{"formula": "decomposition of surface-bound SiF2 to surface-bound SiF and fluorine adatom on Mo(321)", "xc": "RPBE//rev-vdW-DF2", "remark": "not checked against measurements", "reaction energy (each species adsorbed separately) [eV]": -0.95}
{"formula": "clean Si(001)-2×1, strained by +1.5% in its plane", "case": "reaction C (adatom) + Si (top layer) → C (top layer) + Si (adatom) (an adatom's exchange into the top layer), 2.44 nm² cell", "xc": "HSE06-D3(BJ)//r2SCAN+rVV10", "remark": "not checked against measurements; a bare dimer is flat rather than buckled in some state; on this stretched face a flat dimer may be lower", "reaction energy [eV]": -0.54}
{"formula": "transfer of hfac from adsorbed Ru(hfac)(CO)2 to the Ru(0001) surface to leave adsorbed Ru(CO)2", "case": "hfac: hexafluoroacetylacetonate", "xc": "optB88-vdW//rev-vdW-DF2", "remark": "this method puts whole depositions too far uphill", "reaction energy (each species adsorbed separately) [eV]": 0.16}
{"formula": "amorphous HfO2 with 6.7 OH/nm²", "case": "reaction [C4H9O3P]H* + Hf(NEtMe)4 → [C4H9O3P]Hf(NEtMe)3* + HNEtMe (Hf(NEtMe)4 = tetrakis(ethylmethylamido)hafnium) at a full inhibitor layer of butylphosphonic acid (bound by BuPO3H2 + OH* → PC4H10O3* + H2O; 3.3 per nm²), less one molecule per cell,, A = 1.19 nm² per cell", "xc": "HSE06-D3(BJ)//r2SCAN+rVV10", "remark": "not checked against measurements; one patch of a glass that a learned potential made; other bonds change too", "reaction energy (from the separated reactants to the adsorbed products) [eV]": -1.14}
{"formula": "the reaction O2* → 2 O* on Ir(111) precovered with 1.9 (MeCp) per nm²", "case": "1.61 nm² cell", "xc": "rev-vdW-DF2", "remark": "not checked against measurements", "reaction energy (each species adsorbed separately) [eV]": -2.29}
{"formula": "bare Ge(001)-2×1 surface", "case": "reaction GaCl3(g) → GaCl2* + Cl* (dissociative adsorption; the two halves go to opposite ends of two neighbouring dimers) at whichever two nearby dimer atoms give the lowest path (bare Ge and bare Ge), A = 2.56 nm² per surface cell", "xc": "rev-vdW-DF2//r2SCAN+rVV10", "remark": "not checked against measurements; other bonds change too", "reaction energy (from the separated reactants to the product) [eV]": -2.04}
{"formula": "methylated a-SiO2 (SiOCH model) with 2.8 Si-CH3 and 1.4 OH per nm²", "case": "reaction HCOOH → O2CH* + H* (by O-H scission, opening one of the surface's Si-O bonds), A = 1.45 nm² per cell", "xc": "optB88-vdW//r2SCAN+rVV10", "remark": "not checked against measurements; one patch of a glass that a learned potential made; the slab may have a lower form", "reaction energy (from the separated reactants to the adsorbed products) [eV]": 0.19}
{"formula": "clean W(110) surface", "case": "reaction Hf(NMe2)4 → C8H23HfN4* + H* (by C-H scission; Hf(NMe2)4 = tetrakis(dimethylamido)hafnium) at a full inhibitor layer of C6H6 (bound by C6H6 → C6H5* + ½ H2; 2.7 per nm²), A = 1.48 nm² per cell", "xc": "optB88-vdW//r2SCAN+rVV10", "remark": "not checked against measurements; a product has no bond to the surface, and might desorb", "reaction energy (from the separated reactants to the adsorbed products) [eV]": 0.07}
{"formula": "dissociation of SiBr3Cl* into SiBr3* and Cl* on the Si-terminated TiSi(210) surface (lattice parameters b < c < a)", "xc": "optB88-vdW//rev-vdW-DF2", "remark": "not checked against measurements", "reaction energy (each species adsorbed separately) [eV]": -1.91}
{"formula": "formation of CH* and C2* from CHCC* on the Si-terminated (111) face of CoSi2 precoated with silicon at 16.1 at./nm²", "case": "in-plane cell area 1.12 nm²", "xc": "r2SCAN+rVV10//rev-vdW-DF2", "remark": "not checked against measurements; the products may have a lower form, or attract", "reaction energy (each species adsorbed separately) [eV]": 1.71}
{"formula": "reaction Mo((CH3)3CN)2(CH3NCH2)(N(CH3)2)* → Mo((CH3)3CN)2(N(CH3)2)* + CH3NCH2* on Si-terminated tetragonal MoSi2(112)", "xc": "rev-vdW-DF2", "remark": "this method puts whole depositions too far uphill", "reaction energy (each species adsorbed separately) [eV]": -1.23}
{"formula": "the reaction ScBr* → Sc* + Br* on Al/Sc-terminated Al3Sc(111)", "xc": "optB88-vdW//rev-vdW-DF2", "remark": "this method puts whole depositions too far uphill", "reaction energy (each species adsorbed separately) [eV]": 0.96}
{"formula": "elementary step Ta(NH2)Cl4* → Ta(HCl)(NH)Cl3* on the N termination of ε-TaN(10-11)", "xc": "RPBE//rev-vdW-DF2", "remark": "this method puts whole depositions too far uphill; a bond is so stretched that an adsorbate may be little more than its pieces", "reaction energy (each species adsorbed separately) [eV]": 1.05}
{"formula": "otherwise clean GaN(11-20) surface", "case": "reaction CH3* → CH2* + H* (decomposition of an adsorbed fragment; the group's H moves to a surface N atom that is three or more bonds from its site, and its C atom bonds to a surface Ga atom that is two bonds from its site) at two bonded surface atoms (Ga-CH3 and N-H), A = 1.14 nm² per surface cell", "xc": "RPBE//r2SCAN+rVV10", "remark": "not checked against measurements", "reaction energy [eV]": 1.57, "reaction energy (to the product, at the best site found) [eV]": 0.56}
{"formula": "amorphous MoO3, OH coverage 4.1 nm⁻² (native MoOx model)", "case": "reaction OH* + BuPO3H2 → O2P(OH)Bu* + H2O (BuPO3H2 = butylphosphonic acid), A = 1.46 nm² per cell", "xc": "HSE06-D3(BJ)//r2SCAN+rVV10", "remark": "not checked against measurements; one patch of a glass that a learned potential made; the path is probably at a poor site", "reaction energy (from the separated reactants to the adsorbed products) [eV]": -1.41, "reaction energy (from the separated reactants to the separated products) [eV]": -0.38, "desorption energy of the gaseous product [eV]": 1.03}
{"formula": "the reaction Al(CH3)2Cl2* + RuCl3* → Ru(CH3)Cl3* + Al(CH3)Cl2* on Al-terminated RuAl(100)", "xc": "r2SCAN+rVV10//rev-vdW-DF2", "remark": "this method puts whole depositions too far uphill; a bond is so stretched that an adsorbate may be little more than its pieces", "reaction energy (each species adsorbed separately) [eV]": -0.50}
{"formula": "the reaction cyclo[C(CH3)(SiCl3)CHCHCHCH]* → cyclo[C(CH3)(SiCl2)CHCHCHCH]* + Cl* on Si-terminated PtSi(011) (axes b < a < c)", "xc": "optB88-vdW//rev-vdW-DF2", "remark": "not checked against measurements", "reaction energy (each species adsorbed separately) [eV]": -1.40}
{"formula": "the reaction hfac* + H2O* → Hhfac* + OH* on Rh(111)", "case": "Hhfac: hexafluoroacetylacetone (enol), hfac: hexafluoroacetylacetonate", "xc": "optB88-vdW//rev-vdW-DF2", "remark": "not checked against measurements", "reaction energy (each species adsorbed separately) [eV]": 0.06}
{"formula": "the reaction CH3O* → CH3* + O* on Si-terminated C49-TiSi2(021) (axes a < c < b)", "xc": "optB88-vdW//rev-vdW-DF2", "remark": "not checked against measurements", "reaction energy (each species adsorbed separately) [eV]": -1.21}
{"formula": "reaction AlCl* → Al* + Cl* on Al-terminated θ-CuAl2(001)", "xc": "r2SCAN+rVV10//rev-vdW-DF2", "remark": "this method puts whole depositions too far uphill", "reaction energy (each species adsorbed separately) [eV]": -0.25}
{"formula": "clean Cu(111) surface", "case": "reaction [CH3S]* + Ru(EtCp)2 → EtCp* + [CH3S]Ru(EtCp)* (Ru(EtCp)2 = bis(ethylcyclopentadienyl)ruthenium) at a full inhibitor layer of methanethiol (bound by MeSH → CH3S* + ½ H2; 6.1 per nm²), A = 1.48 nm² per cell", "xc": "optB88-vdW//r2SCAN+rVV10", "remark": "not checked against measurements; a product has no bond to the surface, and might desorb; the separated products may be too high", "reaction energy (from the separated reactants to the separated products) [eV]": 3.16}
{"formula": "MoH* dissociation to Mo* and H* on the Si-terminated Mo5Si3(110) surface", "xc": "rev-vdW-DF2", "remark": "this method puts whole depositions too far uphill", "reaction energy (each species adsorbed separately) [eV]": 0.06}
{"formula": "the reaction Sc(Cp)* → Sc(cyclo[CCHCHCHCH])* + H* on Sc/Si-terminated ScSi(010) (axes c < a < b)", "xc": "rev-vdW-DF2", "remark": "this method puts whole depositions too far uphill; the program warned about an electronic state", "reaction energy (each species adsorbed separately) [eV]": -0.16}
{"formula": "the reaction SiH3SiH2SiH2* → SiH2SiH2* + SiH3* on Si-terminated tetragonal WSi2(112)", "xc": "r2SCAN+rVV10//rev-vdW-DF2", "remark": "not checked against measurements", "reaction energy (each species adsorbed separately) [eV]": -1.04}
{"formula": "glassy Si3N4", "case": "reaction Si-N + H2S → Si-SH + H-N of one molecule with one Si-N bond, for one 1.78 Å Si–N bond chosen for its low-energy transition state, attacked Si coordinated by 4 N, leaving N by 3 Si, Si–N–Si angles 108° and 112° to that bond", "xc": "r2SCAN+rVV10", "remark": "this method missed its lab check on reaction energies; a learned potential made the glass; other bonds change too; the molecule splits at another bond first; the attacked bond doesn't fully break", "reaction energy (from the free gas and the empty glass, negative if favourable) [eV]": 2.35}
{"formula": "adsorbed-state dissociation Al(CH3CH(CH2)CH3)(CH2CHCH2)* → Al(CH2CHCH2)* + CH3CH(CH2)CH3* on CoAl(110) terminated by both Al and Co", "xc": "r2SCAN+rVV10//rev-vdW-DF2", "remark": "this method puts whole depositions too far uphill; the slab's lower magnetic state isn't used", "reaction energy (each species adsorbed separately) [eV]": 0.01}
{"formula": "pristine NiSi(010) in the Pnma setting, where b is the smallest lattice parameter", "case": "reaction SiMe3(NMe2) → C5H14NSi* + H* (by C-H scission; SiMe3(NMe2) = (dimethylamino)trimethylsilane), A = 1.13 nm² per cell", "xc": "rev-vdW-DF2//r2SCAN+rVV10", "remark": "not checked against measurements; the slab has a lower form", "reaction energy (from the separated reactants to the adsorbed products, with the surface annealed) [eV]": -0.82}
{"formula": "cleavage of hydrogen from surface-bound CH3NH, with CH3N and H both staying adsorbed, on NiSi2(111) terminated by silicon", "xc": "r2SCAN+rVV10//rev-vdW-DF2", "remark": "not checked against measurements", "reaction energy (each species adsorbed separately) [eV]": 1.14}
{"formula": "the reaction Al(CH2CHCH2)Cl* → AlCl* + CH2CHCH2* on Al/Rh-terminated RhAl(110)", "xc": "r2SCAN+rVV10//rev-vdW-DF2", "remark": "this method puts whole depositions too far uphill", "reaction energy (each species adsorbed separately) [eV]": -0.41}
{"formula": "cleavage of bromine from surface-bound AlHBr2, with AlHBr and Br both staying adsorbed, on Al3Ti(110) terminated by aluminum", "xc": "r2SCAN+rVV10//rev-vdW-DF2", "remark": "this method puts whole depositions too far uphill", "reaction energy (each species adsorbed separately) [eV]": 0.31}
{"formula": "elementary step NH2* → NH* + H* at the Co/Si-terminated (100) surface of CoSi", "xc": "rev-vdW-DF2", "remark": "not checked against measurements", "reaction energy (each species adsorbed separately) [eV]": 0.60}
{"formula": "Si0.5Ge0.5(100)-(2×1) surface, each dimer atom capped by one H", "case": "etch step (*Ge)(*GeH)(*Si)SiH + H(g) → (*Ge)(*Si)SiH2 + *GeH• (H• breaking the Si-Ge dimer bond, from the Si side), site with one Si atom initially bonded to one H (1.49 Å), one Si (2.36 Å) and two Ge (2.40, 2.45 Å), 1.22 nm² surface cell", "xc": "HSE06-D3(BJ)//r2SCAN+rVV10 with a ωB97M-V cluster correction", "remark": "not checked against measurements; one random arrangement of the alloy", "reaction energy (from the separated reactants to the product) [eV]": -1.53}